Computed values

Na3Y2ScSe6 (C2/m) (at 600 K) was studied in r2SCAN+rVV10, where its phonon thermal conductivity equals 1.7 W/mK, its isotopically pure κ_ph equals 1.7 W/mK, its κ_lat (grain size 100 nm) equals 1.5 W/mK, its lattice thermal diffusivity equals 1.0 mm²/s, its constant-volume heat capacity equals 1.68 MJ/(m³ K) and its mode-heat-capacity-weighted average anharmonic linewidth as a percentage of frequency equals 4.5.
Within DFT-r2SCAN, RuN2 (ruthenium dinitride) (Pnnm) (at 600 K) (remark: metallic, and in good metals electrons carry most of the heat; by r2SCAN, their part is 23 W/(m K) at 300 K; the lattice part leaves out scattering by electrons, so may be too high) is found to have a κ_L,a of 11 W/mK, a lattice thermal conductivity κ_l in the b direction of 18 W/mK and a phonon thermal conductivity parallel to c of 11 W/mK.
MgZn2N2 (P-3m1) (at 300 K) was studied in DFT-r2SCAN, where its κ_L,a equals 3.6 W/mK, its lattice thermal conductivity κ_l in the b direction equals 3.6 W/mK and its phonon thermal conductivity parallel to c equals 3.7 W/mK.
Within DFT-r2SCAN, BaEu2PdO5 (P4/mbm) (at 300 K) is found to have a κ_L,a of 2.1 W/mK, a lattice thermal conductivity κ_l in the b direction of 2.1 W/mK and a phonon thermal conductivity parallel to c of 2.5 W/mK.
forsterite (Mg2SiO4) (Pnma) (at 600 K) was studied in DFT-r2SCAN, where its phonon thermal conductivity equals 5.4 W/mK, its isotopically pure κ_ph equals 5.5 W/mK, its κ_lat (grain size 100 nm) equals 4.6 W/mK, its lattice thermal diffusivity equals 1.5 mm²/s, its constant-volume heat capacity equals 3.55 MJ/(m³ K) and its mode-heat-capacity-weighted average anharmonic linewidth as a percentage of frequency equals 2.7.
GdUH2I4 (P-6m2) (at 600 K) was studied in r2SCAN+rVV10, where its phonon thermal conductivity equals 2.4 W/mK, its isotopically pure κ_ph equals 2.4 W/mK, its κ_lat (grain size 100 nm) equals 1.8 W/mK, its lattice thermal diffusivity equals 1.7 mm²/s, its constant-volume heat capacity equals 1.38 MJ/(m³ K) and its mode-heat-capacity-weighted average anharmonic linewidth as a percentage of frequency equals 5.5.
CoGaTeO6 (P42nm) (at 300 K) was studied in r2SCAN+U, where its κ_L,a equals 28 W/mK, its lattice thermal conductivity κ_l in the b direction equals 28 W/mK and its phonon thermal conductivity parallel to c equals 35 W/mK.
BiAlTeO6 (P-31c) (at 300 K) was studied in DFT-r2SCAN, where its κ_L,a equals 7.2 W/mK, its lattice thermal conductivity κ_l in the b direction equals 7.2 W/mK and its phonon thermal conductivity parallel to c equals 5.0 W/mK.
LiCaGaN2 (P2_1/c) (at 300 K) was studied in DFT-r2SCAN, where its phonon thermal conductivity equals 8.1 W/mK, its isotopically pure κ_ph equals 8.2 W/mK, its κ_lat (grain size 100 nm) equals 5.0 W/mK, its lattice thermal diffusivity equals 3.0 mm²/s, its constant-volume heat capacity equals 2.70 MJ/(m³ K) and its mode-heat-capacity-weighted average anharmonic linewidth as a percentage of frequency equals 1.7.
Ca3MnN3 (Cmcm) (at 600 K) was studied in DFT-r2SCAN, where its phonon thermal conductivity equals 3.8 W/mK, its isotopically pure κ_ph equals 3.8 W/mK, its κ_lat (grain size 100 nm) equals 3.0 W/mK, its lattice thermal diffusivity equals 1.5 mm²/s, its constant-volume heat capacity equals 2.56 MJ/(m³ K) and its mode-heat-capacity-weighted average anharmonic linewidth as a percentage of frequency equals 3.7.
CuCoSnS4 (Imma) (at 600 K) was studied in DFT-r2SCAN, where its phonon thermal conductivity equals 3.5 W/mK, its isotopically pure κ_ph equals 3.5 W/mK, its κ_lat (grain size 100 nm) equals 2.2 W/mK, its lattice thermal diffusivity equals 1.6 mm²/s, its constant-volume heat capacity equals 2.25 MJ/(m³ K) and its mode-heat-capacity-weighted average anharmonic linewidth as a percentage of frequency equals 3.8.
Ru(TeO3)2 (P2_1/c) (at 600 K) was studied in DFT-r2SCAN, where its phonon thermal conductivity equals 2.3 W/mK, its isotopically pure κ_ph equals 2.3 W/mK, its κ_lat (grain size 100 nm) equals 1.8 W/mK, its lattice thermal diffusivity equals 0.96 mm²/s, its constant-volume heat capacity equals 2.35 MJ/(m³ K) and its mode-heat-capacity-weighted average anharmonic linewidth as a percentage of frequency equals 3.8.